DFT results

Measurements on AgInS2 (chalcopyrite, I-42d) find a density of 5 g/cm³ (low-temperature form). When AgInS2 (R-3m) is calculated with r2SCAN+rVV10, the density is 6.07 g/cm³, the energy above competing phases is 5 meV/atom and the cohesive energy is 3.54 eV/atom.
We ran HSE06 on Cl6CuI2Nb (Cm, no. 8) and found that its theoretical band gap is 1.5 eV.